{"formula": "FeAlGe (iron aluminum germanide)", "sg": "P4/nmm", "xc": "TPSS", "remark": "doubtful: it includes the strain energy of another functional's geometry", "formation energy per atom [eV atom⁻¹]": -0.26}
{"formula": "NaHg2GaS4 (sodium mercury gallium sulfide)", "sg": "P1", "xc": "DFT (r2SCAN)", "remark": "doubtful: it includes the strain energy of another functional's geometry", "formation energy per atom [eV atom⁻¹]": -0.67}
{"formula": "MoReGaC (molybdenum rhenium gallium carbide)", "sg": "P-3m1", "xc": "PET-OMat-S (machine-learned potential)", "formation energy per atom [eV atom⁻¹]": 0.08}
{"formula": "SnSi2 (tin silicide)", "sg": "I4/mmm", "xc": "DFT (PBEsol)", "formation energy per atom [eV atom⁻¹]": 0.30}
{"formula": "Zr-Nb-Mo-Al compound ZrNb3Mo3Al", "sg": "R3", "xc": "hybrid DFT (HSE06)", "remark": "doubtful: it includes the strain energy of another functional's geometry", "formation energy per atom [eV atom⁻¹]": -0.06}
{"formula": "Ge4Si7C", "sg": "Pm", "xc": "optB88-vdW", "remark": "doubtful: it includes the strain energy of another functional's geometry", "formation energy per atom [eV atom⁻¹]": 0.19}
{"formula": "Cu-Sn compound CuSn4", "sg": "P3121", "xc": "r²SCAN+rVV10", "formation energy per atom [eV atom⁻¹]": 0.12}
{"formula": "Ca2Ta3O8 (calcium tantalum oxide)", "sg": "C2/m", "xc": "DFT (r2SCAN)", "formation energy per atom [eV atom⁻¹]": -3.02}